Within PBE, Sr₂Bi₂O₄BrCl [Amm2] is found to have an electron effective mass of 0.64 electron masses.
Within r2SCAN, Cd₄SSe₃ [Pmmm] is found to have a volume of 22.3 Å³ per atom.
Pb₂Ru₂N₃F₃ [Fmm2] was studied in PBE, where its density of states within about 0.2 eV of the Fermi level equals 0.230 states/eV per atom.
Within PBE, a sheet of Zr₄S₅Se₃ is found to have a computed band gap of 0.56 eV.